DFT results

Task: estimate the PBEsol result for CoGdSi₃ in Fmm2, #42.
Answer: lattice constant a 5.696 Å, lattice constant b 5.699 Å, lattice constant c 9.465 Å, density 6.495 g/cm³, mean distance to the nearest neighbour 2.355 Å and mean distance from Si to its nearest neighbour 2.217 Å

Q: What does PBEsol give for a (100) slab of PdSc₂Si₂ (~13 Å thick, indexed on the ordered crystal's axes)?
A: The lattice constant a is 4.146 Å, the lattice constant b is 6.315 Å, the mean distance to the nearest neighbour is 2.551 Å and the height between the outermost atoms is 11.51 Å.

Q: What does r2SCAN give for GaVO4 in Cmcm?
A: The lattice constant a is 5.576 Å, the lattice constant b is 8.193 Å and the lattice constant c is 6.017 Å.

Task: estimate the r²SCAN+D3(BJ) result for Bi on the Te site (site 2 of 2) in Pt₃SSe₃Te₂ in Cm, #8 (on 1 of 12 sublattice sites).
Answer: lattice constant a 12.20 Å, lattice constant b 3.815 Å, lattice constant c 8.457 Å, mean distance from the doped site to its 3 nearest neighbours 2.729 Å and change in volume per atom -0.100 %